Calculated properties

| Formula | Space group | Method | Magnetic moment per atom [μB/atom] |
|---|---|---|---|
| CuCrF5 | Pnma | DFT (r2SCAN) | 0.57 |